DFT results

SrSn (Cmcm) by DFT-r2SCAN → crystal density 4.91 g cm⁻³, E_compound − E_competing phases -77 meV/atom, atomisation energy per atom 3.32 eV atom⁻¹, DOS at the Fermi level 0.37 per eV per atom; vs experiment: density = 5.02 g/cm³ (CrB type, X-ray diffraction)
Ta5ReSe3 (Pmmn) by r2SCAN+rVV10 → crystal density 13.15 g cm⁻³, E_compound − E_competing phases 116 meV/atom, atomisation energy per atom 6.94 eV atom⁻¹, DOS at the Fermi level 0.43 per eV per atom
NaBa2NCl2 (P-3m1) by r2SCAN+rVV10 → crystal density 4.16 g cm⁻³, E_compound − E_competing phases 3 meV/atom, atomisation energy per atom 3.99 eV atom⁻¹
K2NiSn3As4 (P-3m1) by DFT-r2SCAN → crystal density 4.99 g cm⁻³, E_compound − E_competing phases 41 meV/atom, atomisation energy per atom 3.12 eV atom⁻¹, DOS at the Fermi level 0.30 per eV per atom
AlOBr (Pmmn) by DFT-r2SCAN → crystal density 3.99 g cm⁻³, E_compound − E_competing phases 49 meV/atom, atomisation energy per atom 4.93 eV atom⁻¹
CeCo2Ge2 (I4/mmm) by DFT-r2SCAN → crystal density 8.10 g cm⁻³, E_compound − E_competing phases -33 meV/atom, atomisation energy per atom 4.78 eV atom⁻¹, DOS at the Fermi level 0.78 per eV per atom
Ni3FeO4 (I4/mmm) by r2SCAN+rVV10 → crystal density 6.61 g cm⁻³, atomisation energy per atom 5.02 eV atom⁻¹
Rb3Co4O8 (P-4) by r2SCAN+U → crystal density 3.94 g cm⁻³, E_compound − E_competing phases 65 meV/atom